With r2SCAN+rVV10, we obtain for Mo4 cluster on Ta(110) (lowest heaped or upright form) a smallest Mo-Mo separation within the cluster of 2.28 Å, a closest contact with a surface Ta atom of 2.52 Å, a net atomic charge summed over the cluster, Bader method of -0.81 e, a net spin magnetization of the cluster by Hirshfeld partitioning of 0.0 Bohr magnetons and a binding energy of the cluster to the surface, relative to the free cluster in the same frozen geometry (positive if bound) of 13.63 eV.
Calculations on the gas-phase protolysis InCl3 + CH3OH → In(CH3O)Cl2 + HCl with collision-limit rate theory on r2SCAN-D4//ωB97X-D3(BJ) (remark: the same calculation in ωB97M-V missed its lab check on rates; no saddle was found, and the real rate may be far lower) yield a log10 k∞ at 100 °C (upper limit, k∞ in cm³ molecule⁻¹ s⁻¹) of -20.0, a log10 k∞ at 200 °C (upper limit, k∞ in cm³ molecule⁻¹ s⁻¹) of -17.8, a log10 k∞ at 300 °C (upper limit, k∞ in cm³ molecule⁻¹ s⁻¹) of -16.3 and a log10 k∞ at 400 °C (upper limit, k∞ in cm³ molecule⁻¹ s⁻¹) of -15.2.
With PBEsol, we obtain for O vacancy (V_O) in an MIM stack of amorphous HfO2 with Ru(0001) electrodes (2.2 Å from the electrode's outer plane at interface 1, at a site bonded to 3 Hf + 1 Ru, 10.5×10¹³ per cm²) (remark: one site in one model; includes a wider rearrangement of the stack; only its sign was checked against measurements) an electron Schottky barrier shift (positive if the effective work function rises) of -0.18 eV.
Calculations on a Ta substitutional on Hf (Ta_{Hf}) in monoclinic hafnium oxide in P21/c (net spin 1 μB at charge 0 and 2 μB at charge -1) with DD-r2SCAN + one-dimensional multiphonon theory with HSE06 coupling (remark: from an extrapolated curve; such values missed their lab check badly, and real capture can be far faster) yield an electron capture cross-section σn at room temperature via direct multiphonon emission, defect charge q = 0 before capture of 4.6e-15 cm².
Calculations on the reaction Si-O + HF → Si-F + H-O of one molecule with one Si-O bond in amorphous SiO2 (at one 1.62 Å bond picked as typical, with the attacked Si bonded to 4 O, and the leaving O to 2 Si at an angle of 128° to the bond, in the product) with r2SCAN+rVV10 (remark: a learned potential made the glass) yield an interatomic distance from the attacked Si center to the leaving-group O of 2.53 Å, a Si–F_mol distance at the attacked Si of 1.59 Å, a distance between the F of the molecule and the transferred H of 2.66 Å and a distance of the transferred hydrogen atom from the leaving oxygen atom of 0.97 Å.
With r2SCAN+rVV10, we obtain for the reaction Mg-O + H2O → Mg-OH + H-O of one molecule with one Mg-O bond in amorphous-phase MgAl2O4 (at one 2.14 Å bond picked for a low product, with the attacked Mg bonded to 5 O, and the leaving O to 2 Al and 2 Mg at angles of 106°, 116° and 130° to the bond) (remark: a learned potential made the glass; other bonds change too; includes a lasting rearrangement of the glass) a ΔE_ZPE (free gas + empty glass → pre-reactive complex) of 0.11 eV, a zero-point energy (ZPE) contribution to the transition state energy, referenced to the isolated molecule and the empty glass of 0.11 eV and a change in zero-point energy on reaction (from the free molecule and the empty glass) of 0.13 eV.
Calculations on the gas-phase reaction Ru(EtCp)Me(CO)2 + NH3 → Ru(EtCp)(NH2)(CO)2 + CH4 with PBE0-D3(BJ) (remark: not checked against measurements) yield an enthalpy of reaction at 298 K of 12.8 kJ/mol and a ΔS(298 K, 1 bar) for the reaction of -3 J/(mol K).
With RPBE//rev-vdW-DF2, we obtain for the reaction HCHO* → HCO* + H* on Al/Co-terminated CoAl(110) an Ea from the adsorbed reactant of 0.08 eV and a saddle-point energy with respect to the gaseous reactant of -0.82 eV.
With PBEsol (partly with r2SCAN force constants) + T-matrix and Boltzmann transport, we obtain for Na in an interstitial position (Na_{i}) in 4H-silicon carbide (4H polytype, charge +1, no free-carrier scattering, 1e20 defects/cm³, averaged over directions) (remark: the same calculation in r2SCAN missed its lab check on dopants that give free carriers; the defect's scattering is probably a little low; from a small supercell, whose images affect the defect strongly) a lattice contribution to the thermal conductivity at 200 K of 529 W m⁻¹ K⁻¹, a lattice contribution to the thermal conductivity at 400 K of 193 W m⁻¹ K⁻¹ and a lattice contribution to the thermal conductivity at 600 K of 122 W m⁻¹ K⁻¹.
Calculations on AlH2(N(CH3)2) on RhAl(110) terminated by both Al and Rh with optB88-vdW//rev-vdW-DF2 (remark: the same calculation in rev-vdW-DF2 missed its lab check) yield a surface binding energy of the adsorbate, Eb (negative if bound) of -3.02 eV and a ΔE_form (ref. Al(s), CH4(g), NH3(g), H2(g)) of -0.87 eV.
With HSE06 on r2SCAN+rVV10 geometries, we obtain for 2H-WSe2 (P63/mmc) with As on 6.25% of the Se sites (2.0×10²¹ cm⁻³) (bulk layered crystal, periodic array of neutral dopants, at the undoped r2SCAN+rVV10 lattice, no spin-orbit coupling) (remark: not checked against measurements) a ΔEV on doping (host-core aligned) of 0.310 eV, an unfolded spectral weight of the valence band maximum of 83 %, an As-projected weight of the valence-band edge of 8.7 %, a valence band edge spin splitting (minority minus majority) of 0.183 eV, an EC(doped) − EC(undoped) with the host cores aligned of 0.069 eV and a CBM spectral weight of 97 %.
With transition-state theory on rev-vdW-DF2//r2SCAN+rVV10, we obtain for the reaction H* + H* → H2(g) (recombinative desorption) at two top atoms that surface each other across a trough (Si-H and Ge-H) on hydrogen-passivated silicon (110) surface (1.25 nm² cell) (remark: r2SCAN+rVV10 missed its lab check on barriers) a log k (base 10, s⁻¹), 400 °C of -0.2, a log k (base 10, s⁻¹), 600 °C of 3.2, a log k (base 10, s⁻¹), 800 °C of 5.4 and a log k (base 10, s⁻¹), 1000 °C of 6.8.
Calculations on anatase TiO2:Ce (4 Ce_Ti per 8 f.u.) (one quasi-random cell, stress-free, space group P21, the ideal anatase cell's axes a ≤ b) with PBEsol on r2SCAN+rVV10 geometries (remark: not checked against measurements; the anatase cell is probably only metastable; the anatase cell is partly reconstructed) yield an average a-axis dynamical effective charge of cerium of 5.73 e, an average Z*bb(Ce) of 5.73 e, a ⟨Z*cc⟩ of Ce of 6.10 e, an average a-axis dynamical effective charge of titanium of 5.05 e, an average Z*bb(Ti) of 5.05 e and a ⟨Z*cc⟩ of Ti of 5.05 e.
Calculations on the reaction O-H* + HfCl4 → O-HfCl3* + HCl at a full inhibitor layer of aniline (bound by aniline + OH* → C6H6N* + H2O; 2.3 per nm²) on hydroxylated m-ZrO2(-111) with 4.5 bridging OH/nm² (1.33 nm² cell) with rev-vdW-DF2//r2SCAN+rVV10 (remark: not checked against measurements; the separated products may be too high) yield a ΔE, separated reactants → separated products of -1.04 eV.
With scalar-relativistic CCSD(T), we obtain for an isolated Tc⁰–Ag⁰ atom pair (lowest electronic state found, relative to the separate atoms) (remark: not checked against measurements) a V(r = 1 Å) of 206.3 eV, a V(r = 1.1 Å) of 130.3 eV, a V(r = 1.2 Å) of 83.92 eV, a V(r = 1.3 Å) of 54.84 eV, a V(r = 1.5 Å) of 23.81 eV and a V(r = 1.8 Å) of 6.380 eV.
Calculations on dissociative electron attachment to gas-phase SiH(NCO) producing SiH⁻ and NCO with PBE0-D3(BJ)//ωB97X-D3(BJ) (remark: not checked against measurements) yield a thermodynamic threshold energy at 0 K of 3.31 eV.
With ωB97M(2)//PBE0-D3(BJ), we obtain for gaseous RuF2 (remark: spin-orbit coupling is treated only roughly) an energy of the broken-symmetry triplet relative to the quintet of 64.3 kJ/mol.
With HSE06 on r2SCAN geometries, we obtain for an O atom (bonded to 2 In and 2 Ga; to 2 In and 1 Ga without the defect; 3.45 Å from the defect) at an O vacancy (charge +2; the missing O was bonded to 2 Ga and 1 Zn; nearest metals Ga at 1.9 Å, Ga at 2.0 Å, Zn at 2.7 Å, Zn at 2.8 Å and Zn at 3.2 Å) in amorphous InGaZnO4 generated with a cooling rate of 3 K/ps (remark: such values missed their lab check; a learned potential made the glass) a nuclear quadrupole coupling constant C_Q of ¹⁷O of -2.39 MHz.
With transition-state theory on rev-vdW-DF2//r2SCAN+rVV10, we obtain for bis(acetylacetonato)dioxomolybdenum adsorbed on a full inhibitor layer of acetylacetone (enol) (bound by Hacac + NH2* → C5H7O2* + NH3; 3.4 per nm²), less one molecule per cell, on non-crystalline Si3N4 with 4.3 surface NH2 and 4.3 surface NH per square nanometer (1.16 nm² cell, gas at 10 Pa) (remark: not checked against measurements; crowded by its periodic images; one patch of a glass that a learned potential made; the slab has a lower form; with estimated vibrations) a log10 θ_mol,eq (fractional, non-reactive) at 250 °C of -6.3.
With HSE06, we obtain for a C dangling bond (backed by three Si) near the interface of SiO2 on the polar faces of 4H-SiC (model 2) (1.0 Å into the 4H-SiC from interface 2, the C face, (000-1), of 4H-SiC against SiO2) (remark: one site in one model) a spin-only total magnetic moment of the supercell, charge state -1 of 0.00 Bohr magnetons, a shortest bond distance from the C atom, to a neighbouring Si, charge state -1 of 1.793 Å and an intrinsic atomic orbital (IAO) partial charge of C in charge state -1 of -1.20 e.
Calculations on face-centered cubic Ir(111) with randomly deposited, annealed O at an areal density of 12.7 atoms/nm² (mean of 2 samples, 102 Å² surface cell) with PBEsol + Boltzmann transport (remark: the same calculation in r2SCAN missed its lab check; some of the deposited atoms didn't stay) yield a diffuse scattering fraction 1 - p (0 for specular scattering) of 0.907 and a surface-scattering contribution to the resistivity–thickness product per surface, thick-film limit of 5.33 μΩ cm nm.
With r2SCAN, we obtain for an O atom (bonded to 4 Al at 1.87 to 2.05 Å; 3.7 Å into the amorphous Al2O3 from the electrode's outer plane) in a stack of pair of W(110) electrodes separated by amorphous Al2O3 (remark: one small model of the interface; the stack has a lower, rebuilt form) a ground-state Bader charge of O of -1.73 e and an electron gain on the core-hole atom in bands within about 1 eV of the Fermi level of 0.00.
Calculations on a free-standing 0.56 nm diameter [10-10] nanowire of Co in P63/mmc (10 atoms per repeat) with RPBE on rescaled PBEsol geometries (remark: a lower magnetic state may have been missed) yield a highest atom-resolved magnetic moment of 1.94 Bohr magnetons, a minimum local magnetic moment (negative if antiparallel to the largest) of 1.79 Bohr magnetons and a signed sum of atomic magnetic moments in the 10-atom cell of 18.54 Bohr magnetons.
Calculations on C substituting for Si at the (111) twin boundary in MnP-type NiSi (one solute atom per 1.14 nm²) with r2SCAN (remark: not checked against measurements) yield a lowest segregation energy, referenced to a substitutional site in bulk NiSi (negative values favour segregation) of -1.15 eV.